First-principles data

Crystal; Space group; System; Functional; Remark; Result
non-crystalline Al2O3 carrying 7.2 OH per nm² of surface; -; "C atom (in C2H5Zn; bonded to 3 H and C) of reacted ZnEt2 (split into C2H5Zn (on O) and C2H5 (on Al)), coverage 0.45 per nm²"; PBEsol ΔSCF on r2SCAN+rVV10 geometries; "not checked against measurements; one small patch, and a learned potential made the glass; the surface is metastable, as it has a lower form; other products may be lower"; core-level C 1s binding-energy shift (relative to C bonded to 3 H and C in gaseous ZnEt2) -0.87 eV
the reaction MoCp2Cl2* + SiH3* → MoCp2Cl* + SiH3Cl* on Mo(110); -; -; harmonic transition-state theory on optB88-vdW//rev-vdW-DF2; "the same calculation in rev-vdW-DF2 missed its lab check on barriers; the barrier may be far too high, as the path may not begin at the reactant's lowest pose; only an estimate, as no saddle converged"; "common logarithm of the rate constant of the forward reaction in s⁻¹ per site, at 200 °C and unit coverages -5.4; common logarithm of the rate constant of the forward reaction in s⁻¹ per site, at 300 °C and unit coverages -2.1; common logarithm of the rate constant of the forward reaction in s⁻¹ per site, at 400 °C and unit coverages 0.3; lg(k_rev/s⁻¹) at 300 °C, site-normalised, unit coverages -20.2"
Si–O cleavage reaction Si(CH3)3–OSiH3 + H2O in aqueous solution (ethylenediamine-assisted, cluster model of low-k OSG); -; 3 further explicit waters, etchant at 1 mol/L, associative path; ωB97M-V/SMD//B3LYP-D4; this method missed its lab check; "ΔG‡ component at 25 °C from the electronic energy in vacuum 40.3 kJ/mol; continuum solvation contribution to ΔG‡ at 25 °C -11.5 kJ/mol; ΔZPE term of the free-energy barrier ΔG‡ at 25 °C 4.7 kJ/mol; thermal enthalpy component of the free energy barrier at 25 °C 0.0 kJ/mol; ΔG‡ − ΔH‡ at 25 °C (entropic term, −TΔS‡) 53.6 kJ/mol"
rutile tin dioxide; #136; Fe_{Sn} center, charge -1, spin 5/2, about D2h symmetry, nucleus: O with 2 Sn at 2.03 to 2.04 Å and 1 Fe at 2.04 Å, 2.04 Å from the atom with the most spin, mean of 4 alike; r2SCAN on HSE06 geometries; in a test radical the isotropic part was over 25% off the all-electron value; "isotropic hyperfine parameter a for ¹⁷O -13.8 MHz; anisotropic part b of the ¹⁷O hyperfine interaction (A∥ = a_iso + 2b) -2.39 MHz"
a-InGaZnO4 at a low density of 4.75 g/cm³; -; "O atom (bonded to 2 In, 1 Ga and 1 Zn; to 1 In, 1 Ga and 1 Zn without the defect; 3.83 Å from the defect) at interstitial H (charge +1; as a hydroxyl; nearest metals Ga at 2.5 Å, Ga at 2.7 Å, In at 2.8 Å, Ga at 3.3 Å and Ga at 3.9 Å)"; DFT (r2SCAN); "not checked against measurements; a learned potential made the glass; includes a lasting rearrangement of the glass; without the cell's charged background, about 0.2 eV higher per unit of positive charge; with the core hole its sign may differ"; "initial-state O 1s core-level binding energy shift relative to the O average in the defect-free film 0.69 eV; initial-state O 1s core-level binding energy shift relative to the same atom in the defect-free structure 0.27 eV"
unsupported 4-cation-layer HfO2 (001) slab cleaved from the antipolar Pbca phase; -; indexed on a 10.0 × 5.2 × 5.0 Å cell, bare; r2SCAN+rVV10; "not checked against measurements; the k-mesh can miss a band edge"; depth of the bulk conduction band minimum below the mean vacuum level of the two faces 1.84 eV
amorphous In-Ga-Zn oxide (In:Ga:Zn = 1:1:2); -; O atom (bonded to 1 Ga and 2 Zn at 1.84 to 1.94 Å) (the lower in coupling of 2 such), defect-free, quenched sample 6; HSE06 on r2SCAN geometries; "such values missed their lab check; a learned potential made the glass; the sign means little, as η is near 1"; ¹⁷O quadrupole coupling constant (C_Q) 4.81 MHz
C6H6 adlayer on the Si-terminated MoSi2(112) surface (tetragonal phase); -; 1.24 nm² cell; optB88-vdW//rev-vdW-DF2; not checked against measurements; "average adsorption energy per adsorbate at a coverage of 0.8 nm⁻² (negative if bound) -0.87 eV; average adsorption energy per adsorbate at a coverage of 1.6 nm⁻² (negative if bound) -0.77 eV"
an isolated pair of neutral H and Y atoms; -; lowest electronic state found, relative to the separate atoms; scalar-relativistic CCSD(T); not checked against measurements; "interaction potential at an internuclear distance of 0.6 Å 64.89 eV; interaction potential at an internuclear distance of 0.7 Å 39.09 eV; interaction potential at an internuclear distance of 0.8 Å 24.03 eV; interaction potential at an internuclear distance of 0.9 Å 14.86 eV; interaction potential at an internuclear distance of 1 Å 9.006 eV; interaction potential at an internuclear distance of 1.1 Å 5.093 eV"
cubic diamond (carbon); -; O_{C}–Vac_{C}, charge -1, spin 3/2, about Cs symmetry, nucleus: C with 4 C at 1.53 to 1.55 Å, 2.35 Å from the atom with the most spin; hybrid DFT (HSE06); the ground state is unsure; "A_iso(¹³C) 12.3 MHz; b(¹³C) (where A∥ = a + 2b) 1.23 MHz; spin density integrated over the atom's Voronoi cell 0.033 electrons; s-orbital spin population in the atom's PAW sphere 0.005 electrons; p-orbital spin population in the atom's PAW sphere 0.017 electrons"
the gas-phase reaction MoO2Br2 + Si(CH3)(OSiH3)3 → MoO2(CH3)Br + SiBr(OSiH3)3; -; "second reactant: a molecular model of a methyl; surface modeled: a low-k organosilicate"; ωB97M-V//ωB97X-D3(BJ) (ωB97X-V for some structures); "not checked against measurements; another of the model's groups binds in the highest saddle, which may lie too low"; activation enthalpy at 298 K relative to the separated reactants on the singlet surface 164.6 kJ/mol
Ru (ruthenium); #194; hop of a single V impurity into an adjacent Ru vacancy, 2.7 Å jump with fractional vector 1, 1, 0; PBEsol + a wind-force scattering model; "the same calculation in r2SCAN missed its lab check; its sign is often wrong in transition metals"; wind effective valence times resistivity, K, with the current parallel to the atomic jump (negative sign for a wind force along the electron flow) 128 uOhm cm
Rh(cod)Cp adsorbed on Rh(111) precovered with 7.6 O per nm²; -; 1.57 nm² cell, cod: 1,5-cyclooctadiene; rev-vdW-DF2; "this method missed its lab check on clean surfaces; the search may have missed a lower arrangement of the layer"; "formation energy (against Rh(cod)Cp(g)) -1.27 eV; adsorption energy difference from the bare surface (positive if weaker) 0.28 eV"
TaN (tantalum nitride); #187; (0001) face, WC-type structure, 17.3 Å slab, relaxed in the 1×1 cell, cut between atomic planes 1.44 Å apart, with Ta outermost on one side and N on the other, on the side cut with Ta outermost, for the outermost Ta atom; DFT (r2SCAN); r2SCAN probably overstates the clean faces' magnetism; "outward displacement from the ideal bulk position 0.00 Å; magnitude of the lateral shift from the unrelaxed bulk position 0.00 Å; QTAIM atomic charge 0.77 e; d_min(Ta-N) 2.243 Å"
gaseous Mo(NMe2)6; -; -; PBE0-D3(BJ); -; "permanent electric dipole moment 0.00 D; HOMO energy, E_HOMO -5.58 eV; calculated H-L gap 3.99 eV; zero-point energy (ZPE) 1297.7 kJ/mol; molar entropy under standard conditions of pressure, 298 K 705 J/(mol K); harmonic ν̃ of the most intense IR band 2967 cm-1"
HF-modified wurtzite ZnO(10-10) (4.5 molecules/nm² adsorbed on the clean surface); -; 1.34 nm² cell; r2SCAN+rVV10; "a rebuilt layer, which a real surface needn't reach; from a provisional projection"; "mean ICOHP of the intact O–Zn back bonds before modification, for surface O bonded to 1 H of the added atoms -2.56 eV; avg. ICOHP (O–Zn back bonds, intact), after modification, surface O bound to 1 added H -1.67 eV"
Li-Sc co-doped wurtzite ZnO with 25% Li and 25% Sc on the cation sites; -; stress-free, one quasi-random Zn24Li12Sc12O48 cell, single domain; r2SCAN+rVV10; "this method missed its lab check; uncertain, as one strain is very soft"; "d33 1100.1 pm/V; d31 -445.1 pm/V; d15 -4.0 pm/V"
AlN (wurtzite), Hf content 6.25% of cation sites, compensating cation vacancies 2.08% of cation sites; -; (0001) film at -1% biaxial strain, one quasi-random Al44Hf3N48 cell; DFT (PBEsol); the same calculation in r2SCAN+rVV10 missed its lab check; piezoelectric coupling coefficient kt^2 7.5 %
β-silicon nitride; #176; Al_{Si}–O_{N}, charge 0, on the N site with 3 Si at 1.73 Å, atom: N with 2 Si at 1.69 to 1.70 Å and 1 Al at 1.81 Å, 1.8 Å from the defect; HSE06 ΔSCF on r2SCAN geometries; such values missed their lab check; "N 1s BE shift referenced to the same crystallographic site in the pristine host -0.77 eV; ΔEB(N 1s) relative to the perfect-crystal N site average -0.67 eV"
180° domain wall on (010) in polar orthorhombic (Pca21) Hf0.125Zr0.875O2; -; with the tetragonal pattern reversed and the polar layers in register, which is locally Pbca, one random arrangement of 168 sites; r2SCAN on r2SCAN+rVV10 geometries; not checked against measurements; "DW energy -11 mJ/m²; mean barrier for the wall to move one step, held flat (with oxygen crossing the cation plane) 218 mJ/m²"
H-passivated Si(100)-2×1 with each dimer atom bonded to one H; -; "reaction HfCpCl3 → Hf(C5H5)Cl2* + Cl* (opening one of the surface's Si-Si bonds; HfCpCl3 = trichloro(cyclopentadienyl)hafnium), 1.18 nm² cell, gas at 10 Pa"; transition-state theory on ωB97M-V//r2SCAN+rVV10; "r2SCAN+rVV10 missed its lab check on sticking probabilities; the product can fall back, so it assumes a further step that takes 1 s; with estimated vibrations"; "log10 of the net turnover frequency in s⁻¹ at 150 °C, neglecting competing reactions -19.4; log10 of the net turnover frequency in s⁻¹ at 250 °C, neglecting competing reactions -18.6; log10 of the net turnover frequency in s⁻¹ at 350 °C, neglecting competing reactions -18.0; log10 of the net turnover frequency in s⁻¹ at 450 °C, neglecting competing reactions -17.5"
hydroxylated α-cristobalite SiO2(101) with 4.9 single silanols per nm², after adsorption of 0.6 HCl per nm²; -; 1.63 nm² cell; HSE06//r2SCAN+rVV10; -; ΔE_vac vs. the unmodified surface (referenced to the potential deep in the slab) -0.01 eV
amorphous 2:1:2 indium-gallium-zinc oxide; -; "O atom (bonded to 2 In, 1 Ga and 1 Zn; 3.84 Å from the defect) at an O vacancy (charge 0; the missing O was bonded to 1 In and 2 Ga; nearest metals Ga at 1.2 Å, In at 1.9 Å, Ga at 2.1 Å, Ga at 3.3 Å and Zn at 3.4 Å)"; LAK on r2SCAN geometries; "such values missed their lab check; a learned potential made the glass; it may ionize in a larger cell"; ¹⁷O quadrupole coupling constant (C_Q) 3.02 MHz
AuCd-type PtMo; -; -; r2SCAN + SOC; not checked against measurements; "ρλ along the a axis at constant λ 8.93 ×10⁻¹⁶ Ω m²; product of bulk resistivity and electron mean free path for current along b, with constant mean free path 7.66 ×10⁻¹⁶ Ω m²; ρ₀λ product along c (constant mean free path approximation) 20.0 ×10⁻¹⁶ Ω m²; directionally averaged resistivity–mean free path product, constant-λ approximation 10.3 ×10⁻¹⁶ Ω m²"